Computed values

## Ge(111):H, one H on each top Ge atom, after substituting F for 2.4 H per nm², removal of one surface atom as GeF(g), surface area of 1.25 nm² per cell
HSE06//r2SCAN+rVV10 results
remark: not checked against measurements; an upper bound
lowest removal energy found among the sites, with any ligands supplied by the surface: 4.75 eV

## hydroxylated α-cristobalite SiO₂(101) (single silanols, 4.9 OH/nm²), reaction O-H* + Ge(OMe)4 → O-Ge(OMe)3* + MeOH (first ligand exchange), in-plane supercell area of 1.63 nm²
HSE06-D3(BJ)//r2SCAN+rVV10 results
theoretical thin-slab band gap with surface states for the starting surface: 7.75 eV
slab HOMO energy vs. vacuum before reaction: -9.20 eV
E_LUMO of the slab vs. vacuum (before the step): -1.45 eV
theoretical gap between the highest occupied and lowest unoccupied levels of the thin slab at the transition state (surface states included): 6.67 eV
theoretical final-state band gap E_g of the thin slab (with surface states, without any gas-phase product): 7.24 eV
top of the slab's occupied states referenced to vacuum after the step once any gaseous product has left: -8.18 eV

## bare β-Ga₂O₃(010), reaction H2 → H* + H* (dissociative adsorption), A = 1.37 nm² per surface cell
RPBE//r2SCAN+rVV10 results
remark: r2SCAN+rVV10 missed its lab check on barriers
activation barrier relative to the adsorbed state: 0.10 eV
relative energy of the transition state (zero = separated reactants): 0.13 eV

## the reaction Ru(acac)2(CO)2* → Ru(acac)2(CO)* + CO* on Ru(0001) precovered with 13.2 Al per nm², 1.59 nm² cell, acac: acetylacetonate
rev-vdW-DF2 results
remark: the barrier may be far too high, as the path may not begin at the reactant's lowest pose; the surface itself rearranges; the search may have missed a lower arrangement of the layer
d_TS(Ru-C), breaking bond: 2.62 Å
ν_imag of the transition state (magnitude, slab frozen): 136 cm^-1
total net Bader charge of the adsorbed species in the TS geometry: -4.83 e
zero-point energy correction to the forward activation energy: -0.04 eV

## hydroxylated monoclinic HfO2(001), with 7.6 bridging OH per nm², F atom (bonded to 2 Hf of the surface) of reacted MoF6 (split into F5MoO (with O from the slab, on Hf) and F (on Hf)), coverage 0.95 per nm²
HSE06 ΔSCF on r2SCAN+rVV10 geometries results
remark: its lab check passed, but had no case like this; other products may be lower
F 1s BE (vs. E_vac of the adsorbate-free surface, one-point calibration to experiment): 690.56 eV

## diamond cubic elemental silicon, nearest-neighbor Feᵢ–C_{Si} pair, total spin moment of 3 μB in the +1 charge state and 2 μB in the 0 charge state, with a metastable structure in the 0 charge state
HISS results
remark: the pair isn't bound at some charges; from an extrapolated curve; such barriers missed their lab check, and real ones can be far lower
ΔE_b for electron capture, q = +1 (classical, from potential energy curves along the configuration coordinate): 0.00 eV

## gaseous TaCl4(OiPr), name: tetrachloro(isopropoxo)tantalum
binary-encounter-Bethe (BEB) theory on G0W0 levels//ωB97X-D3(BJ) results
remark: not checked against measurements
Maxwell-averaged electron ionisation rate coefficient ⟨σv⟩ at T_e = 2 eV: 4.7e-16 m³/s
Maxwell-averaged electron ionisation rate coefficient ⟨σv⟩ at T_e = 3 eV: 4.7e-15 m³/s
Maxwell-averaged electron ionisation rate coefficient ⟨σv⟩ at T_e = 5 eV: 3.5e-14 m³/s
Maxwell-averaged electron ionisation rate coefficient ⟨σv⟩ at T_e = 10 eV: 1.9e-13 m³/s

## cell of 16 CaO formula units in the NaCl structure with 4 Be substituting for Ca, single-domain crystal at 0 K modeled by one zero-stress SQS, strain held fixed, space group P1, pseudocubic lattice constants a ≤ b ≤ c
DFT-LDA results
remark: the same calculation in r2SCAN+rVV10 missed its lab check
average static dielectric constant: 11.1
zero-frequency relative permittivity along a: 10.3
static dielectric constant along b: 11.5
static dielectric constant along c: 11.5

## reaction Al(hfac)(CH3)2* → Al(hfac)(CH3)* + CH3* on Al/Cu-terminated θ-CuAl2(101), hfac: hexafluoroacetylacetonate
harmonic transition-state theory on optB88-vdW//rev-vdW-DF2 results
remark: the same calculation in rev-vdW-DF2 missed its lab check on barriers; the barrier may be far too high, as the top wasn't joined to the reactant; no saddle, as the path falls straight to the products
log10(k_1/s⁻¹), forward step, T = 200 °C: 2.2
log10(k_1/s⁻¹), forward step, T = 300 °C: 3.9
log10(k_1/s⁻¹), forward step, T = 400 °C: 5.2
log10 of the reverse rate coefficient in s⁻¹ per surface site at 300 °C, for unit coverages of the reacting species: 0.0
common logarithm of the reaction probability per molecule striking the surface from the gas at 300 °C: 0.0

## Ir (iridium) (space group Fm3̄m, no. 225), kink in the A step (close-packed, with a square microfacet) on the (111) surface, using the kinked (9 7 13) surface without reconstruction, kink separation 6.8 Å, terraces of width 9.1 Å
RPBE on rescaled PBEsol geometries results
remark: the same calculation in r2SCAN+rVV10 missed its lab check; not converged with the slab's thickness or the k-mesh
kink energy: 220 meV
average distance between independent, thermally generated kinks as estimated at 25 °C: 710 nm
average distance between independent, thermally generated kinks as estimated at 200 °C: 30 nm
average distance between independent, thermally generated kinks as estimated at 400 °C: 6.3 nm

## a-InGaZnO₄ (low density, 5.24 g/cc), Zn atom (neighbours O at 1.96, 1.98 and 2.03 Å; H at 1.65 Å; nearest metal In at 3.13 Å; 1.65 Å from the defect) at an O vacancy holding one H (charge -1; as H on metal; the missing O was bonded to 2 In and 1 Zn; nearest metals In at 1.5 Å, In at 1.8 Å, Zn at 2.1 Å, Ga at 3.3 Å and Zn at 3.5 Å)
HSE06 on r2SCAN geometries results
remark: such values missed their lab check; a learned potential made the glass; it may ionize in a larger cell; metals trap two of the electrons, and in HSE06 such forms are almost never as stable as charge +1
⁶⁷Zn quadrupolar coupling constant C_Q: 13.8 MHz
η (EFG): 0.56

## TaN (space group P-6m2), cleavage on the (10-11) plane, WC-type structure, cut between atomic planes 1.59 Å apart, with Ta outermost on one side and N on the other
RPBE on rescaled r2SCAN geometries results
remark: not checked against measurements
ideal work of separation to form two surfaces relaxed with (1×1) periodicity: 5.44 J/m^2
ideal work of separation W_sep to create two unrelaxed surfaces: 5.81 J/m^2
peak cohesive stress in unrelaxed cleavage, approximated by the stress at r2SCAN's peak-stress opening: 53.9 GPa

## GaN(10-10), with one F on each top Ga and one H on each top N, surface Ga atom (bonded to 3 N, and to O of the adsorbate; 1.6 Å below the adsorbate-free surface's top heavy atom) beside reacted MoO2Cl2 (turned into Cl2FMoO2 (with F from the slab, on F and Ga)), adsorption density 1.01 nm⁻²
PBEsol ΔSCF on r2SCAN+rVV10 geometries results
remark: its lab check passed, but had no case like this; other products may be lower
Ga 2p3/2 core-level shift with respect to the substrate line: 0.17 eV

## rearranged form of amorphous Si3N4 with NH2 and NH, one impact of a neutral 50 eV Ar atom, incident at 55° from the normal, on a line that passes 1.34 Å from H 2.4 Å below the top and 1.36 Å from N 3.0 Å below the top, slab at 0 K, depths below the host's highest atom, negative above it
r2SCAN molecular dynamics results
remark: one trajectory, not a mean; a learned potential made the glass
substrate kinetic energy E_k at 151 fs: 13.95 eV
substrate kinetic energy E_k at 191.5 fs: 12.97 eV
substrate kinetic energy E_k at 273.4 fs: 10.61 eV

## fluorinated wurtzite ZnO(101̄0) with 11.9 F per nm², Si atom (in ClH2Si; bonded to 2 H and Cl, and to F of the surface) of reacted SiH2Cl2 (split into ClFH2Si (with F from the slab, with no bond to the surface) and Cl (on Zn)), adsorption density 0.75 nm⁻²
r2SCAN on r2SCAN+rVV10 geometries results
remark: the surface is metastable, as it has a lower form; other products may be lower
Bader effective charge of silicon in the ground state: 2.86 e
atoms-in-molecules (AIM) charge on Si with the core vacancy present and its charge counted: 2.27 e
core-hole-induced increase in the adsorbate's Bader electron count (overestimates CT): 0.22

## reaction chd* → cyclo[CH₂CHCHCHCHCH]* + H* on Rh(111) precovered with 9.9 F per nm², 1.01 nm² cell, chd: 1,3-cyclohexadiene
harmonic transition-state theory on rev-vdW-DF2 results
remark: this method missed its lab check on clean surfaces' barriers; any barrier to entering the layer is left out; may be too fast, as any rise to the separated fragments isn't counted
log10 of the unblocked reaction probability per gas-surface encounter at 300 °C (no blocking by the layer): 0.0